Computed values

| formula | system | functional | remark | result |
|---|---|---|---|---|
| gaseous ZnMe(SiCl3) | name: methyl(trichlorosilyl)zinc | B2GP-PLYP-D3(BJ)//ωB97X-D3(BJ) | not checked against measurements | vertical ionization energy 9.43 eV; adiabatic ionization energy 8.86 eV; adiabatic electron affinity 0.62 eV; anion vertical detachment energy 1.56 eV |
| gaseous AsI2 | name: arsenic diiodide | r2SCAN-D4//ωB97X-D3(BJ) | not checked against measurements | vertical ionization energy 8.00 eV; adiabatic ionization energy 8.02 eV |
| gaseous Ru(allyl)Br(CO)2 | name: (allyl)bromodicarbonylruthenium | B2GP-PLYP-D3(BJ)//ωB97X-D3(BJ) | not checked against measurements | vertical ionization energy 8.32 eV; adiabatic ionization energy 8.17 eV; vertical electron affinity 1.52 eV; adiabatic electron affinity 2.09 eV; anion vertical detachment energy 2.52 eV |
| gaseous SiBrI | name: bromoiodosilylene | PBE0-D3(BJ)//ωB97X-D3(BJ) | - | vertical ionization energy 9.11 eV; adiabatic ionization energy 8.82 eV |
| gaseous SiMe3(CF3) | name: trimethyl(trifluoromethyl)silane | ωB97M-V//ωB97X-D3(BJ) | not checked against measurements | vertical ionization energy 11.13 eV; adiabatic ionization energy 9.76 eV |
| gaseous GeH2Cl2 | name: dichlorogermane | CCSD(T)//ωB97X-D3(BJ) | - | vertical ionization energy 11.59 eV |
| gaseous Hf(NEt2)3 | name: tris(diethylamido)hafnium | ωB97M-V//ωB97X-D3(BJ) | not checked against measurements | vertical ionization energy 5.16 eV; adiabatic ionization energy (the cation is rearranged) 4.57 eV |
| gaseous FeOF | name: fluorooxoiron | ωB97M-V//ωB97X-D3(BJ) | not checked against measurements; a ground state's spin is unsure; spin-contaminated | vertical ionization energy 11.13 eV |
| gaseous Zn(SH)2 | name: bis(sulfanyl)zinc | B2GP-PLYP-D3(BJ)//ωB97X-D3(BJ) | not checked against measurements | vertical ionization energy 9.78 eV; adiabatic ionization energy 9.58 eV; adiabatic electron affinity 0.64 eV; anion vertical detachment energy 1.73 eV |
| gaseous WO | name: tungsten monoxide | PBE0-D3(BJ)//ωB97X-D3(BJ) | not checked against measurements; a ground state's spin is unsure | vertical ionization energy 7.76 eV; adiabatic ionization energy 7.74 eV |
| gaseous HfI3 | name: hafnium triiodide | CCSD(T)//ωB97X-D3(BJ) | not checked against measurements | vertical ionization energy 7.31 eV; adiabatic ionization energy 7.27 eV |
| gaseous PbF3 | name: lead trifluoride | r2SCAN-D4//ωB97X-D3(BJ) | not checked against measurements | vertical ionization energy 11.68 eV; adiabatic ionization energy 10.96 eV; vertical electron affinity 4.20 eV; adiabatic electron affinity 4.77 eV; anion vertical detachment energy 5.01 eV |
| gaseous LaI2(OH) | name: hydroxodiiodolanthanum | PBE0-D3(BJ)//ωB97X-D3(BJ) | not checked against measurements | vertical ionization energy 8.86 eV; adiabatic ionization energy (the cation is rearranged) 8.15 eV; adiabatic electron affinity 1.29 eV |
| gaseous AcOMe | name: methyl acetate | B2GP-PLYP-D3(BJ)//ωB97X-D3(BJ) | - | vertical ionization energy 10.54 eV; adiabatic ionization energy 10.13 eV |
| gaseous Se(SiH3) | name: (silyl)selenium | PBE0-D3(BJ)//ωB97X-D3(BJ) | not checked against measurements | vertical ionization energy 9.26 eV; adiabatic ionization energy 9.08 eV; vertical electron affinity 2.42 eV; adiabatic electron affinity 2.61 eV; anion vertical detachment energy 2.76 eV |
| gaseous Mo(PF3)3 | name: tris(trifluorophosphine)molybdenum | ωB97M-V//ωB97X-D3(BJ) | not checked against measurements | vertical ionization energy 8.72 eV; adiabatic ionization energy 7.95 eV; vertical electron affinity 1.41 eV; adiabatic electron affinity 1.69 eV; anion vertical detachment energy 2.03 eV |
| gaseous IrO2(OH) | name: hydroxodioxoiridium | CCSD(T)//ωB97X-D3(BJ) | not checked against measurements | vertical ionization energy 10.70 eV; adiabatic ionization energy 10.35 eV; vertical electron affinity 1.56 eV; adiabatic electron affinity 2.09 eV; anion vertical detachment energy 2.56 eV |
| gaseous ZrMeCl | name: chloro(methyl)zirconium | r2SCAN-D4//ωB97X-D3(BJ) | not checked against measurements; a ground state's spin is unsure; not a one-electron transition, so may not be a spectrum's first strong band | vertical ionization energy 6.93 eV |
| gaseous TaCl4(NHtBu) | name: (tert-butylamido)tetrachlorotantalum | PBE0-D3(BJ)//ωB97X-D3(BJ) | not checked against measurements | vertical ionization energy 9.60 eV; vertical electron affinity 1.75 eV; adiabatic electron affinity 2.09 eV; anion vertical detachment energy 2.44 eV |
| gaseous NiBr2 | name: nickel dibromide | B2GP-PLYP-D3(BJ)//ωB97X-D3(BJ) | not checked against measurements | vertical ionization energy 10.65 eV; adiabatic electron affinity 3.59 eV |
| gaseous HN3 | name: hydrazoic acid | B2GP-PLYP-D3(BJ)//ωB97X-D3(BJ) | - | vertical ionization energy 10.91 eV; adiabatic ionization energy 10.80 eV |
| gaseous YCl2(NHMe) | name: dichloro(methylamido)yttrium | ωB97M-V//ωB97X-D3(BJ) | not checked against measurements | vertical ionization energy 9.07 eV; adiabatic ionization energy 8.33 eV; vertical electron affinity 0.73 eV; adiabatic electron affinity 0.91 eV; anion vertical detachment energy 1.09 eV |
| gaseous ZrCl3Br | name: bromotrichlorozirconium | ωB97M-V//ωB97X-D3(BJ) | - | vertical ionization energy 11.24 eV |
| gaseous HfOCl2 | name: dichlorooxohafnium | CCSD(T)//ωB97X-D3(BJ) | not checked against measurements | vertical ionization energy 11.28 eV; adiabatic ionization energy 10.46 eV; vertical electron affinity 2.05 eV; adiabatic electron affinity 2.17 eV; anion vertical detachment energy 2.26 eV |